DFT results

[r2SCAN meta-GGA] EuRuTeO6 (P-31c): field gradient Vzz (Ru) = -12.7 ×10²¹ V/m², field gradient's asymmetry (Ru) = 0.59, quadrupole coupling size (Ru) = 142 MHz, highest NQR line (Ru) = 40.1 MHz, field gradient Vzz (Te) = 5.86 ×10²¹ V/m², field gradient's asymmetry (Te) = 0.34
[r2SCAN meta-GGA] FePd4In (C2/m): log moment slope with log volume = 0.13, hydrostatic bulk modulus = 161 GPa
[r2SCAN meta-GGA] rhombohedral Li2AgLaCl6 (R3, No. 146): hole mass (in the ab plane) = 7.2 m_e, hole mass (along c) = 3.6 m_e
[r2SCAN meta-GGA] rhombohedral Ni3Pd2AuSe8 (R3m, No. 160): elastic constant (C11) = 119 GPa, elastic constant (C12) = 74.7 GPa, elastic constant (C13) = 77.5 GPa, elastic constant (C33) = 137 GPa, elastic constant (C44) = 17.5 GPa, elastic constant (C14) = 4.1 GPa
[r2SCAN meta-GGA] orthorhombic BaLa3Ru (Pmmm, No. 47): interband ε2 (3 eV) = 12, interband ε2 (5 eV) = 3.6
[r2SCAN meta-GGA] trigonal Nb3MnGa2C2 (P3m1, No. 156): interband ε2 (3 eV) = 19, interband ε2 (5 eV) = 14
[r2SCAN meta-GGA] L12 Fe3Ni: net magnetic moment = 2.3 μB per atom
[r2SCAN meta-GGA] triclinic Sm3Re2O9 (P-1, No. 2): electron mass (at 4° from a) = 1.0 m_e, electron mass (at 10° from the normal to the ac plane) = 4.0 m_e
[r2SCAN+U+rVV10] monoclinic CsTiVBr6 (C2, No. 5): electron density of states mass = 14 m_e, effective density of conduction states at 300 K = 1.3e+21 per cm³, distance to the next conduction band of its spin = 0.07 eV, hole density of states mass = 25 m_e, effective density of valence states at 300 K = 3.1e+21 per cm³, distance to the next valence band of its spin = 0.00 eV
[HSE06 hybrid DFT] Ca2YRuO6 (P21/c): theoretical least direct gap = 2.46 eV
[r2SCAN meta-GGA] tetragonal Nb2FePd (P4/mmm, No. 123): absorption of a small sphere in water (400 to 700 nm) = 12 μm²/μm³, absorption of a small sphere in water (700 to 1350 nm) = 3.5 μm²/μm³
[r2SCAN meta-GGA] monoclinic Mg3AuGa (C2/m, No. 12): mean Bader basin volume (Mg) = 7.3 Å³, mean Bader basin volume (Au) = 39.9 Å³, mean Bader basin volume (Ga) = 36.6 Å³
[r2SCAN+rVV10] monoclinic LiPaCl5 (C2/c, No. 15): mean Bader charge (Li) = 0.91 e, mean Bader charge (Pa) = 2.51 e, mean Bader charge (Cl) = -0.68 e
[r2SCAN meta-GGA] orthorhombic Pd8In2Se (Immm, No. 71): absorption of a small sphere in water (400 to 700 nm) = 20 μm²/μm³, absorption of a small sphere in water (700 to 1350 nm) = 5.1 μm²/μm³
[r2SCAN meta-GGA] Zn(NO3)2 (R-3): mean Bader charge (Zn) = 1.47 e, mean Bader charge (N) = 0.93 e, mean Bader charge (O) = -0.55 e
[r2SCAN meta-GGA] monoclinic AlNbO4: gap slope with pressure = 5.3 meV/GPa, theoretical gap slope with log volume = -1.02 eV, theoretical least direct gap slope with log volume = -1.79 eV, hydrostatic bulk modulus = 193 GPa
[r2SCAN+rVV10] rhombohedral HgBHS (R3m, No. 160): energy above hull = 74 meV/atom, cohesive energy = 3.35 eV/atom, density = 6.41 g/cm³, formation energy with spin-orbit coupling = -0.232 eV/atom
[HSE06 hybrid DFT] rhombohedral Cu3TaTe3Se (R3m, No. 160): theoretical least direct gap = 2.38 eV, theoretical band gap with spin-orbit coupling = 1.61 eV, theoretical least direct gap with spin-orbit coupling = 2.36 eV
[r2SCAN+rVV10] C7H14ClNO6 (P-1): mean Bader basin volume (C) = 7.1 Å³, mean Bader basin volume (H) = 4.7 Å³, mean Bader basin volume (O) = 16.2 Å³, mean Bader basin volume (N) = 9.0 Å³, mean Bader basin volume (Cl) = 33.7 Å³
[r2SCAN meta-GGA] tetragonal La2Pt3AgGa4 (P-4m2, No. 115): states at the Fermi level = 0.59 per eV per atom
[r2SCAN meta-GGA] orthorhombic Sc2Mn3Ge (Ama2, No. 40): plasma frequency = 0.87 eV, rms Fermi velocity = 0.98 ×10⁵ m/s, resistivity times mean free path = 71.8 ×10⁻¹⁶ Ω m², lowest plasma frequency = 0.46 eV, highest plasma frequency = 1.23 eV, resistivity times mean free path along best axis = 39.3 ×10⁻¹⁶ Ω m²
[r2SCAN meta-GGA] orthorhombic Ca3SeS2 (Immm, No. 71): bulk modulus = 58 GPa
[r2SCAN+rVV10] monoclinic MgUI6 (C2/c, No. 15): site moments (U) = 2.08 μB
[r2SCAN meta-GGA] La3Zn4Ge4 (Immm): states at the Fermi level = 0.33 per eV per atom
[r2SCAN meta-GGA] orthorhombic CsAmNb2O7 (Pmc21, No. 26): mean electron effective mass = 7.20 electron masses
[r2SCAN meta-GGA] monoclinic Sr8Mn2FeN8 (C2/m, No. 12): theoretical whole band gap of the insulating spin = 0.68 eV
[r2SCAN meta-GGA] Ga7Al5 (C2/m): resistivity times mean free path along worst axis = 7.05 ×10⁻¹⁶ Ω m²
[r2SCAN meta-GGA] monoclinic NiPdTe3 (Pm, No. 6): electrons per atom (filled shells, Ni 3d) = 8.8, band centre from the Fermi level (filled shells, Ni 3d) = -2.35 eV, electrons per atom (filled shells, Pd 4d) = 9.2, band centre from the Fermi level (filled shells, Pd 4d) = -3.36 eV, electrons per atom (filled shells, Te 5s) = 1.9, band centre from the Fermi level (filled shells, Te 5s) = -11.73 eV
[r2SCAN+rVV10] monoclinic LiTl2YBr6 (P21/c, No. 14): formation energy = -1.6 eV per atom
[r2SCAN meta-GGA] CsCl-type LiAu: interband ε2 (0.5 eV) = 20, interband ε2 (0.75 eV) = 22, interband ε2 (1 eV) = 28, interband ε2 (1.25 eV) = 35, interband ε2 (1.5 eV) = 29, interband ε2 (2 eV) = 14
[r2SCAN meta-GGA] monoclinic Ca2MnGe2 (C2/m, No. 12): volume = 22 Å³ per atom
[r2SCAN+U+rVV10 shifted to the HSE06 gap] rhombohedral Cs2MnInCl6 (R-3m, No. 166): refractive index at long wavelengths = 1.95, electronic permittivity = 3.82, birefringence at long wavelengths = 0.137, birefringence at 589 nm = 1.187, onset of direct absorption at 1 per μm = 1.72 eV, theoretical onset above band gap = 0.90 eV